{"compound": "monoclinic ZrO2", "space_group": "P21/c", "system": "Cl on O's site next to Sr on Zr's site, charge -2, spin 1/2, on the O site with 3 Zr at a mean 2.09 Å, about C1 symmetry, nucleus: Zr with 6 O at 2.03 to 2.30 Å and 1 Cl at 2.49 Å, with the most spin", "method": "r²SCAN on HSE06 geometries", "remark": "hardly checked against measurements for such a metal; much of the isotropic part may be the PAW potential's error; the isotropic part is numerically unsure by about 3 MHz; the orbital term is left out, and may be large; the isotropic part lacks core polarization; in a test radical the isotropic part was over 25% off the all-electron value", "isotropic ⁹¹Zr hyperfine coupling a [MHz]": 46.2}